Simulation summary

| compound | case | theory | remark | parent-crystal ΔE vs. bulk monoclinic (P21/c) [meV per cation] |
|---|---|---|---|---|
| unsupported 8-cation-layer (101) slab cleaved from ferroelectric o-HfO2 (Pca21) | polar axis along c, 1 H2O adsorbed on each surface per 36 Å² cell | LDA on r2SCAN+rVV10 geometries | not checked against measurements | 48.6 |
| slab model of the tetragonal ZrO2 (101) surface (P42/nmc, free-standing, 2 cation layers) | 4 O removed from each face of the 45 Å² slab cell with 2 F added for each one, indexed using cell edges of 3.6, 3.6 and 5.2 Å | HSE06 on r2SCAN+rVV10 geometries | not checked against measurements | 95.3 |
| isolated slab with 5 metal-atom layers built from bulk non-polar Pbcn Hf0.5Zr0.5O2 in the (101) orientation | indexing cell: 4.9 × 5.7 × 5.2 Å, cation order: alternating Hf/Zr planes, adsorbates: none | LDA on r2SCAN+rVV10 geometries | not checked against measurements | 194.4 |